Computed values

Task: estimate the HSE06 hybrid DFT result for a (101)-oriented Al4Ta2Zr surface (I4/mmm) (4.2 Å thick).
Answer: calculated energy gap 0.00 eV

Task: estimate the r2SCAN meta-GGA result for a (110)-oriented Zn2CuTa surface (P4/mmm) (3.9 Å thick).
Answer: average nearest-neighbor distance 2.557 Å, separation of the film's two opposite outermost atomic planes 2.288 Å and minimum nearest-neighbour distance 2.521 Å

Q: What does HSE06 hybrid DFT give for a (110)-oriented TiZr4N5 surface (I4/m) (20.1 Å thick)?
A: The work function φ is 2.12 eV.

Task: estimate the AM05 result for a (010)-oriented Al6WNb surface (C2/m) (5.8 Å thick).
Answer: D(E) averaged from about 0.2 eV below to about 0.2 eV above EF 0.345 states/eV per atom

Task: estimate the DFT-LDA result for the neutral Vac(In) defect (site 1 of 2) in AlGa5In2P8 (P3m1) (pure-element reservoirs, 48-atom supercell) (remark: doubtful: it includes the strain energy of another functional's geometry).
Answer: ΔEf 3.48 eV

Task: estimate the optPBE-vdW result for the As(S) defect (site 2 of 2) in TaHf2S4Se2 (P-3m1) (1 out of 16) (remark: doubtful: it includes the strain energy of another functional's geometry).
Answer: substitution energy 2.64 eV

Task: estimate the r2SCAN meta-GGA result for the Pt(Pd) defect in PdRhFe2 (P4/mmm) (1 out of 8).
Answer: D(E) averaged from about 0.4 eV below to about 0.4 eV above EF 0.558 states/eV per atom, M_tot per cell 0.000 μ_B and largest on-site spin moment 3.245 μ_B

Q: What does r2SCAN meta-GGA give for the (100) surface of MgCdS2 (P-4m2) (18.3 Å film)?
A: The CBM depth below vacuum is 3.81 eV.

Q: What does DFT (PBEsol) give for the (010) surface of CsAuS (Cmcm) (8.4 Å film)?
A: The E_vac − E_VBM is 3.71 eV.

Q: What does r2SCAN meta-GGA give for Nb2Y5O12 (C2/m)?
A: The E_form is -3.65 eV atom⁻¹.

Task: estimate the r2SCAN meta-GGA result for a (110)-oriented Ag4HfMg5 surface (P4/mmm) (6.7 Å thick).
Answer: γ_surf 1.04 J/m^2

Q: What does MS-B86bl give for CsCO (I4/mmm)?
A: The volume per atom is 23.5 Å3/atom.

Task: estimate the r2SCAN meta-GGA result for the Ga(Mg) defect (site 1 of 2) in beta-MoMgO4 (C2/m) (1 out of 8).
Answer: unit-cell parameter a 10.29 Å, b 9.197 Å, c-axis length 7.049 Å, average distance from the impurity site to the 6 nearest atoms 1.997 Å and ΔV_atom/V_atom -1.135 %

Task: estimate the HSEsol+SOC result for Y4CBi2 (Fmmm).
Answer: calculated energy gap 0.00 eV

Task: estimate the DFT (PBEsol) result for In substituting for Cd in CdZn3SeTe3 (R3m) (1 in 4).
Answer: substitution energy 0.97 eV

Q: What does HSE06 hybrid DFT give for the (110) surface of ScHfRuCo (F-43m) (6.7 Å film) (remark: doubtful: it includes the strain energy of another functional's geometry)?
A: The γ_surf is 2.40 J/m^2.

Task: estimate the N12-SX result for a (10-10)-oriented Po surface (R-3m) (9.6 Å thick).
Answer: D(E) averaged from about 0.2 eV below to about 0.2 eV above EF 0.498 states/eV per atom

Q: What does MACE-MPA-0 (machine-learned potential) give for a (010)-oriented Co5Cr surface (Cm) (7.4 Å thick)?
A: The γ_surf is 2.65 J/m^2.

Q: What does DFT (PBEsol) give for a neutral Ge vacancy in Cs2GeSe4 (P-1) (28-atom cell, from the pure elements)?
A: The ΔEf is 1.72 eV.

Q: What does r2SCAN-L give for ZnHgCd4Te6 (R3)?
A: The calculated widest band gap in the vicinity of the Fermi level is 0.774 eV and the calculated highest occupied to lowest unoccupied eigenvalue gap is 0.774 eV.

Task: estimate the DFT (PBEsol) result for a (001)-oriented perovskite GaLuO3 surface (Pnma) (10.3 Å thick).
Answer: E_vac − E_VBM 6.28 eV

Task: estimate the r2SCAN+rVV10 result for a (110)-oriented V2Ga2O7 surface (C2/m) (14.6 Å thick).
Answer: largest on-site spin moment 1.289 μ_B

Q: What does HSE06 hybrid DFT give for a (110)-oriented BiIrSc surface (F-43m) (11.3 Å thick) (remark: doubtful: it includes the strain energy of another functional's geometry)?
A: The γ_surf is 1.14 J/m^2.

Task: estimate the HSE06+D3(BJ) result for the neutral S(Ga) defect in Ga2Mg2S5 (P-3m1) (36 atoms/cell).
Answer: calculated widest band gap in the vicinity of the Fermi level 1.518 eV and calculated highest occupied to lowest unoccupied eigenvalue gap 0.000 eV